DFT results

According to r2SCAN, BaGa2Ge2 (P-3m1, No. 164) has a calculated E_gap of 0.0 eV.
When Ti2O3 (corundum, R-3c) is measured, the band gap is 0.2 eV (298 K). At the r2SCAN+U+rVV10 level, Ti2O3 (Immm) shows a calculated E_gap of 0.7 eV.
At the HSE06 level, Na2S (Pmm2, No. 25) shows a calculated E_gap of 2.1 eV.
According to HSE06, LuTaO4 (P2/c, No. 13) has a calculated E_gap of 6.0 eV.
According to HSE06, Ra2LuPaO6 (C2/m, No. 12) has a calculated E_gap of 5.3 eV.
At the HSE06 level, CsRbAgAu (F-43m, No. 216) shows a calculated E_gap of 0.0 eV.
At the PBE level, NaRhPtB2 (Fdd2, No. 43) shows a calculated E_gap of 0.0 eV.
At the DD-r2SCANH with spin-orbit coupling level, HfTiN2Cl2 (Pmm2) shows a calculated E_gap of 2.4 eV.
At the r2SCAN level, SrBiRuO6 (P-31m, No. 162) shows a calculated E_gap of 1.1 eV.
According to r2SCAN+rVV10, Ta3S4 (P-3m1) has a calculated E_gap of 0.0 eV.
At the HSE06 level, hambergite (Be2(BO3)(OH)) shows a calculated E_gap of 7.9 eV.
At the HSE06 level, HgGaCl4 (P-1, No. 2) shows a calculated E_gap of 3.6 eV.
According to r2SCAN+U, Fe8Ge3O16 (Cm, No. 8) has a calculated E_gap of 0.3 eV.
At the HSE06 level, TlCuS (Pnma, No. 62) shows a calculated E_gap of 0.7 eV.
At the r2SCAN level, LaZnSb (P4/nmm, No. 129) shows a calculated E_gap of 0.0 eV.
According to an optimally tuned hybrid with spin-orbit coupling, Ca4SeS3 (I-43m) has a calculated E_gap of 4.0 eV.